Computed values

We ran PBEsol on HfO2:Al (Pca2₁, 6.25% cation-site substitution, 1.56% of O sites vacant for charge balance) (stress-free, one quasi-random Hf30Al2O63 cell, uniform polarization reversal with oxygen crossing the cation planes, through Pbcm) (remark: the same calculation in r2SCAN+rVV10 missed its lab check; real films switch at far lower fields) and found that its intrinsic coercive field from the maximum slope of the switching path, forward is 19.1 MV/cm and its E_c,int from the path's maximum slope, backward direction is 16.4 MV/cm.
We ran r2SCAN+rVV10 on the reaction O-H* + O-Ru(EtCp)* → (O)2Ru* + EtCpH (later ligand exchange; following O-H* + Ru(EtCp)(dmpd) → O-Ru(EtCp)* + Hdmpd; the grafted Ru is bonded to one O and one OH of the surface; dmpd = 2,4-dimethylpentadienyl) on amorphous SiO2 with 4.1 OH/nm² (1.45 nm² cell) (remark: this method missed its lab check on barriers; a spin crossing wasn't calculated; may be largely strain; one patch of a glass that a learned potential made) and found that its barrier height is 0.89 eV, its E_a,rev (from adsorbed products) is 0.26 eV and its overall barrier height, largest energy difference between any state and a later, higher one, counting desorption is 4.02 eV.
We ran LDA on (Al, Ta) co-doped BaTiO3 perovskite (1 Al and 1 Ta on Ti sites per 8 f.u.) (lowest arrangement found, stress-free, space group Cm, pseudocubic axes a ≤ b ≤ c) (remark: not checked against measurements; includes local shifts around the defects) and found that its average a-axis polar displacement of titanium atoms is 0.065 Å, its average polar shift of Ti in the b direction is 0.045 Å and its site-averaged Ti polar displacement δ_c is 0.045 Å.
We ran B3LYP-D4/C-PCM on the third transition state in the aqueous cleavage of the Ge-Ge bond of Ge(GeH3)(OH)2-GeH3 (a cluster model of germanium) by water (helped by NH3) (3 further explicit waters, etchant at 1 mol/L, associative path; at this point: H transfer) and found that its length of the Ge–Ge bond to the leaving group is 4.152 Å and its imaginary-mode frequency ν_i (magnitude) is 1406 1/cm.
We ran CCSD(T)//PBE0-D3(BJ) on the gas-phase reaction AlH2(iBu) → AlH + isobutane (remark: not checked against measurements) and found that its 298 K reaction enthalpy is 100.0 kJ mol⁻¹.
When O interstitial in amorphous InGaZnO4 (at a site where it rests at charge 0 as a peroxide ion, with O bonded to In at 2.22 Å, and O bonded to Ga at 1.92 Å, Ga at 2.08 Å, In at 2.39 Å, Fermi level at the conduction band minimum, against ½O2) is calculated with DD-PBE0 (remark: a learned potential made the glass; not checked against measurements, and a related check on crystals missed; one site in one model; includes a lasting rearrangement of the glass), the energy required to form the defect in charge state -2 is -1.89 eV.
When perovskite-type SrTiO3 in which yttrium replaces 1 of the titanium atoms and fluorine replaces 1 of the oxygen atoms in 4 formula units (lowest arrangement found, stress-free, space group P1, pseudocubic axes a ≤ b ≤ c) is calculated with PBEsol on r2SCAN+rVV10 geometries (remark: this method missed its lab check), the aa component of the electronic dielectric tensor is 5.18, the high-frequency relative permittivity ε_∞ in the b direction is 4.72 and the ε_∞ along c is 4.91.
We ran ωB97X-D3(BJ) on the gas-phase ligand exchange B(CH3)3 + AlCl3 → BCl(CH3)2 + Al(CH3)Cl2 and found that its S(TS) − S(separated reactants) at 298 K and 1 bar on the singlet spin surface is -179.3 J/(mol K) and its ΔE_ZPE (singlet TS minus separated reactants) is 5.3 kJ mol⁻¹.
When the reaction O-H* + HfCl4 → O-HfCl3* + HCl on hydroxylated monoclinic HfO2(-111), with 2.3 terminal OH and 2.3 bridging OH per nm² (1.31 nm² cell) is calculated with r2SCAN+rVV10 (remark: this method missed its lab check on barriers; the saddle may be that of another motion), the barrier height measured from the adsorbed state is 0.55 eV, the transition-state level, with the zero of energy at the separated reactants is -2.48 eV and the greatest barrier out of a local minimum on the reaction path is 0.62 eV.
When MoCl2 adsorbed on the Si-terminated Mo5Si3(110) surface is calculated with r2SCAN+rVV10//rev-vdW-DF2 (remark: the same calculation in rev-vdW-DF2 missed its lab check), the formation energy with Mo(s), HCl(g) and H2(g) as reference states is -2.70 eV.
We ran r2SCAN+rVV10 on the reaction Al(CH3)2* + F* + Al(CH3)3(g) → Al(CH3)3* + AlF(CH3)2(g) at a top Al atom (originally bonded to 5 F) on amorphous AlF3 (1.39 nm² cell) (remark: not checked against measurements; a state may be metastable; one site of one small amorphous model) and found that its reaction energy of the ligand's uptake is 0.84 eV.
We ran optB88-vdW//r2SCAN+rVV10 on the reaction HfCl4 → HfCl3* + Cl* at a full inhibitor layer of butanethiol (bound by BuSH + OH* → C4H9S* + H2O; 5.6 per nm²), less one molecule per cell, on Cu2O(100) with bridging OH at an areal density of 5.6/nm², standing in for copper's native oxide (1.43 nm² cell) (remark: not checked against measurements; from a constrained structure, not a true saddle; the top may be a constrained point on the way into the layer) and found that its transition-state level, with the zero of energy at the separated reactants is 0.46 eV and its change in transition-state energy due to the inhibitor (inhibited − uninhibited, most favorable site on each) is 1.44 eV.
We ran a collision-limit estimate on ωB97M-V//PBE0-D3(BJ) on the gas-phase reaction B(hmds)3 → B(hmds)2 + hmds (hmds: bis(trimethylsilyl)amido) (remark: not checked against measurements) and found that its log10 of an upper bound on the high-pressure rate constant in s⁻¹ at 200 °C is -25.4, its log10 of an upper bound on the high-pressure rate constant in s⁻¹ at 300 °C is -16.6 and its log10 of an upper bound on the high-pressure rate constant in s⁻¹ at 400 °C is -10.4.
We ran HSE06 at r2SCAN's lattice on a pair made of an Al dopant on a Si site and a B dopant on a Si site in 4H-carborundum (4H polytype, charge 0, Cs symmetry, local vibrational mode: the 2nd highest of 3, in a phonon gap) (remark: its lab check passed, but had no case like this; the structure may be metastable in r2SCAN) and found that its harmonic vibrational frequency is 687 1/cm.
We ran r²SCAN on the Σ3 (112) symmetric tilt grain boundary about the [1-10] axis in CsCl-type NiAl, with an interstitial C (4.98 solute atoms per nm²) and found that its nearest-neighbour C–Ni spacing (minimum) is 1.88 Å, its nearest-neighbour C–Al spacing (minimum) is 2.00 Å, its Bader charge q_B of the C impurity is -1.90 e and its grain boundary expansion relative to the clean boundary, measured along the boundary normal is 0.27 Å.
When a Ga atom (bonded to 5 O at 1.86 to 2.06 Å) (the 3rd highest in coupling of 3 such) in amorphous 2:2:1 indium-gallium-zinc oxide (defect-free, quenched sample 5) is calculated with HSE06 on r2SCAN geometries (remark: such values missed their lab check; a learned potential made the glass; the sign means little, as η is near 1), the ⁷¹Ga C_Q is -13.1 MHz.